Calculated properties

According to r²SCAN, KFeF6 (R-3, no. 148) has a ΔHf of -2.34 eV atom⁻¹. At the HSE06+D3(BJ) level, ordered GeS1.25Te0.75 (P3m1, no. 156) (remark: doubtful: it includes the strain energy of another functional's geometry) shows a ΔHf of -0.14 eV atom⁻¹. According to PBEsol, In3B3As4Sb2 (P3m1, no. 156) has a ΔHf of 0.35 eV atom⁻¹. At the HSE06 level, Ge3Sn2Se2Te3 (C2/m) shows a ΔHf of -0.13 eV atom⁻¹. At the MACE-MPA-0 (machine-learned potential) level, Hg7Se5Te2 (R3m) shows a ΔHf of -0.20 eV atom⁻¹. According to r²SCAN, Pt2Zn4AlSi (P-6m2, no. 187) has a ΔHf of -0.49 eV atom⁻¹. At the r²SCAN level, ordered RuIn0.2Al0.8 (P4/mmm, no. 123) (remark: doubtful: it includes the strain energy of another functional's geometry) shows a ΔHf of -0.55 eV atom⁻¹. According to RPA@r2SCAN, B4N2PAs (P3m1, no. 156) has a ΔHf of -0.09 eV atom⁻¹.